Simulation summary

When CdZn2Te2S in #36 is calculated with r2SCAN+rVV10, without spin-orbit coupling, at 300 K, the m*_DOS,e is 0.13 m_e and the m*_DOS,h is 0.90 m_e. We ran DFT-r2SCAN on Rb2AgBiF6 in #225 and found that its m*_DOS,e is 1.97 m_e, its m*_DOS,h is 2.26 m_e, its r²SCAN mean hole effective mass m_h* is 0.93 m_e, its minimum CB to CB+1 separation ΔE_min around the CBM is 1.49 eV, its electron effective mass in the lightest direction is 0.76 m_e and its largest principal value of the conduction-band effective mass tensor is 0.76 m_e. When HfTeO5 in #14 is calculated with DFT-r2SCAN, the m*_DOS,e is 1.01 m_e, the m*_DOS,h is 5.10 m_e, the minimum CB to CB+1 separation ΔE_min around the CBM is 0.00 eV, the electron effective mass in the lightest direction is 0.57 m_e, the largest principal value of the conduction-band effective mass tensor is 4.12 m_e and the absolute CBM offset between spin channels is 0.00 eV. When CaBi2Te4 in R-3m is calculated with DFT-r2SCAN, the m*_DOS,e is 0.26 m_e, the m*_DOS,h is 0.30 m_e, the r²SCAN mean hole effective mass m_h* is 0.29 m_e, the minimum CB to CB+1 separation ΔE_min around the CBM is 0.15 eV, the electron effective mass in the lightest direction is 0.19 m_e and the largest principal value of the conduction-band effective mass tensor is 0.66 m_e. We ran r2SCAN, at 300 K on B4 zinc monoxide and found that its m*_DOS,e is 0.20 m_e and its m*_DOS,h is 2.95 m_e. When chalcopyrite silver thioaluminate is calculated with r2SCAN+rVV10, without spin-orbit coupling, at 300 K, the m*_DOS,e is 0.24 m_e and the m*_DOS,h is 6.36 m_e. When Pt3P2S8 in #164 is calculated with a calculation of effective masses (r2SCAN on HSE06's structure, without spin-orbit coupling), the m*_DOS,e is 1.74 m_e, the m*_DOS,h is 6.15 m_e, the mean hole effective mass m_h* is 1.54 m_e, the minimum CB to CB+1 separation ΔE_min around the CBM is 0.29 eV, the electron effective mass in the lightest direction is 1.07 m_e and the largest principal value of the conduction-band effective mass tensor is 1.14 m_e. When 2H-SiC in P63mc is calculated with DFT-r2SCAN, the m*_DOS,e is 0.58 m_e, the m*_DOS,h is 1.98 m_e, the electron effective mass in the lightest direction is 0.26 m_e, the largest principal value of the conduction-band effective mass tensor is 0.43 m_e, the absolute CBM offset between spin channels is 0.00 eV and the minimum splitting between the top two valence bands near the VBM is 0.00 eV. In the lab, SiC (α, P63mc) shows an electron mass of 0.6 m_e (averaged effective mass). We ran r2SCAN+rVV10 on AgCd2AlSe4 in #121 and found that its m*_DOS,e is 0.13 m_e, its m*_DOS,h is 2.64 m_e, its minimum CB to CB+1 separation ΔE_min around the CBM is 1.77 eV, its electron effective mass in the lightest direction is 0.14 m_e, its largest principal value of the conduction-band effective mass tensor is 0.14 m_e and its absolute CBM offset between spin channels is 0.00 eV. We ran DFT-r2SCAN on Ca2Ge3O8 in #12 and found that its m*_DOS,e is 0.40 m_e, its m*_DOS,h is 9.54 m_e, its minimum CB to CB+1 separation ΔE_min around the CBM is 2.88 eV, its electron effective mass in the lightest direction is 0.32 m_e, its largest principal value of the conduction-band effective mass tensor is 0.50 m_e and its absolute CBM offset between spin channels is 0.00 eV. We ran DFT-r2SCAN on AgInSiS4 in I-4 and found that its m*_DOS,e is 0.29 m_e, its m*_DOS,h is 2.52 m_e, its minimum CB to CB+1 separation ΔE_min around the CBM is 1.50 eV, its electron effective mass in the lightest direction is 0.27 m_e, its largest principal value of the conduction-band effective mass tensor is 0.37 m_e and its absolute CBM offset between spin channels is 0.00 eV. When LiGeSbSe3 in #156 is calculated with r2SCAN+rVV10, without spin-orbit coupling, at 300 K, the m*_DOS,e is 0.41 m_e and the m*_DOS,h is 1.22 m_e. We ran r2SCAN+rVV10 on CuHg2AlTe4 in Pmn21 and found that its m*_DOS,e is 0.06 m_e, its m*_DOS,h is 0.93 m_e, its minimum CB to CB+1 separation ΔE_min around the CBM is 0.38 eV, its electron effective mass in the lightest direction is 0.06 m_e, its largest principal value of the conduction-band effective mass tensor is 0.07 m_e and its absolute CBM offset between spin channels is 0.00 eV. We ran DFT-r2SCAN on γ-lead tetragermanate and found that its m*_DOS,e is 4.74 m_e, its m*_DOS,h is 8.29 m_e, its minimum CB to CB+1 separation ΔE_min around the CBM is 1.16 eV, its electron effective mass in the lightest direction is 0.83 m_e, its largest principal value of the conduction-band effective mass tensor is 21.36 m_e and its absolute CBM offset between spin channels is 0.00 eV. We ran r2SCAN+rVV10, without spin-orbit coupling, at 300 K on boron nitride in #194 and found that its m*_DOS,e is 1.60 m_e and its m*_DOS,h is 1.47 m_e. We ran DFT-r2SCAN on Tl2ZrO3 in #11 and found that its m*_DOS,e is 0.80 m_e, its m*_DOS,h is 3.64 m_e, its r²SCAN mean hole effective mass m_h* is 1.00 m_e, its minimum CB to CB+1 separation ΔE_min around the CBM is 0.00 eV, its electron effective mass in the lightest direction is 0.15 m_e and its largest principal value of the conduction-band effective mass tensor is 1.32 m_e. We ran DFT-r2SCAN on ZnAlAsS in #160 and found that its m*_DOS,e is 0.20 m_e, its m*_DOS,h is 1.30 m_e, its minimum CB to CB+1 separation ΔE_min around the CBM is 1.49 eV, its electron effective mass in the lightest direction is 0.20 m_e, its largest principal value of the conduction-band effective mass tensor is 0.22 m_e and its absolute CBM offset between spin channels is 0.00 eV. We ran r2SCAN+rVV10 on Ga2Si2O7 in C2/c and found that its m*_DOS,e is 0.41 m_e, its m*_DOS,h is 7.08 m_e, its minimum CB to CB+1 separation ΔE_min around the CBM is 1.93 eV, its electron effective mass in the lightest direction is 0.38 m_e, its largest principal value of the conduction-band effective mass tensor is 0.47 m_e and its absolute CBM offset between spin channels is 0.00 eV. When Bi3InTa4O16 in #3 is calculated with r2SCAN+rVV10, the m*_DOS,e is 3.05 m_e, the m*_DOS,h is 6.95 m_e, the minimum CB to CB+1 separation ΔE_min around the CBM is 0.78 eV, the electron effective mass in the lightest direction is 1.22 m_e, the largest principal value of the conduction-band effective mass tensor is 7.64 m_e and the absolute CBM offset between spin channels is 0.00 eV. We ran DFT-r2SCAN on ZnBeSi2N4 in #82 and found that its m*_DOS,e is 0.47 m_e, its m*_DOS,h is 5.10 m_e, its minimum CB to CB+1 separation ΔE_min around the CBM is 0.84 eV, its electron effective mass in the lightest direction is 0.38 m_e, its largest principal value of the conduction-band effective mass tensor is 0.73 m_e and its absolute CBM offset between spin channels is 0.00 eV. We ran r2SCAN+rVV10 on Ta3O6N in Cm and found that its m*_DOS,e is 1.27 m_e, its m*_DOS,h is 12.73 m_e, its electron effective mass in the lightest direction is 0.42 m_e, its largest principal value of the conduction-band effective mass tensor is 4.35 m_e, its energy separation to the next conduction band at the CBM is 0.67 eV and its minimum splitting between the top two valence bands near the VBM is 0.09 eV. When Pb3TeO6 in C2/m is calculated with DFT-r2SCAN, the m*_DOS,e is 0.59 m_e, the m*_DOS,h is 2.35 m_e, the r²SCAN mean hole effective mass m_h* is 1.60 m_e, the minimum CB to CB+1 separation ΔE_min around the CBM is 1.31 eV, the electron effective mass in the lightest direction is 0.24 m_e and the largest principal value of the conduction-band effective mass tensor is 1.19 m_e. When CaPbTe2 in P4/mmm is calculated with DFT-r2SCAN, the m*_DOS,e is 0.36 m_e, the m*_DOS,h is 0.29 m_e, the r²SCAN mean hole effective mass m_h* is 0.17 m_e, the minimum CB to CB+1 separation ΔE_min around the CBM is 0.08 eV, the electron effective mass in the lightest direction is 0.13 m_e and the largest principal value of the conduction-band effective mass tensor is 0.65 m_e. When PbBiO2Cl in #63 is calculated with r2SCAN+rVV10, the m*_DOS,e is 0.34 m_e, the m*_DOS,h is 7.19 m_e, the minimum CB to CB+1 separation ΔE_min around the CBM is 0.78 eV, the electron effective mass in the lightest direction is 0.28 m_e, the largest principal value of the conduction-band effective mass tensor is 0.56 m_e and the absolute CBM offset between spin channels is 0.00 eV. When Ba2SbH in #166 is calculated with r2SCAN+rVV10, the m*_DOS,e is 1.32 m_e, the m*_DOS,h is 0.30 m_e, the minimum CB to CB+1 separation ΔE_min around the CBM is 1.11 eV, the electron effective mass in the lightest direction is 0.44 m_e, the largest principal value of the conduction-band effective mass tensor is 0.65 m_e and the absolute CBM offset between spin channels is 0.00 eV. When TlCu2TaS4 in #40 is calculated with DFT-r2SCAN, the m*_DOS,e is 3.32 m_e, the m*_DOS,h is 2.55 m_e, the minimum CB to CB+1 separation ΔE_min around the CBM is 0.00 eV, the electron effective mass in the lightest direction is 0.99 m_e, the largest principal value of the conduction-band effective mass tensor is 2.79 m_e and the absolute CBM offset between spin channels is 0.00 eV. When ordered MgSe0.2S0.8 in #166 is calculated with DFT-r2SCAN, the m*_DOS,e is 0.75 m_e, the m*_DOS,h is 2.57 m_e, the minimum CB to CB+1 separation ΔE_min around the CBM is 0.75 eV, the electron effective mass in the lightest direction is 0.35 m_e, the largest principal value of the conduction-band effective mass tensor is 0.36 m_e and the absolute CBM offset between spin channels is 0.00 eV. When CuCdAlTe3 in #20 is calculated with r2SCAN+rVV10, the m*_DOS,e is 0.12 m_e, the m*_DOS,h is 1.60 m_e, the minimum CB to CB+1 separation ΔE_min around the CBM is 0.46 eV, the electron effective mass in the lightest direction is 0.13 m_e, the largest principal value of the conduction-band effective mass tensor is 0.14 m_e and the absolute CBM offset between spin channels is 0.00 eV. We ran r2SCAN+rVV10 on CsGdHgTe3 in #63 and found that its m*_DOS,e is 0.36 m_e, its m*_DOS,h is 0.74 m_e, its minimum CB to CB+1 separation ΔE_min around the CBM is 0.23 eV, its electron effective mass in the lightest direction is 0.23 m_e, its largest principal value of the conduction-band effective mass tensor is 0.75 m_e and its absolute CBM offset between spin channels is 0.00 eV. When Bi2MgSnO6 in #146 is calculated with DFT-r2SCAN, the m*_DOS,e is 1.65 m_e, the m*_DOS,h is 8.58 m_e, the minimum CB to CB+1 separation ΔE_min around the CBM is 1.02 eV, the electron effective mass in the lightest direction is 0.58 m_e, the largest principal value of the conduction-band effective mass tensor is 0.90 m_e and the absolute CBM offset between spin channels is 0.00 eV. We ran r2SCAN+U+rVV10, without spin-orbit coupling, at 300 K on Sr2NiMoO6 in I4/m and found that its m*_DOS,e is 5.77 m_e and its m*_DOS,h is 5.61 m_e. When CaSc2S4 in #62 is calculated with DFT-r2SCAN, the m*_DOS,e is 0.83 m_e, the m*_DOS,h is 1.27 m_e, the minimum CB to CB+1 separation ΔE_min around the CBM is 0.17 eV, the electron effective mass in the lightest direction is 0.36 m_e, the largest principal value of the conduction-band effective mass tensor is 1.62 m_e and the absolute CBM offset between spin channels is 0.00 eV.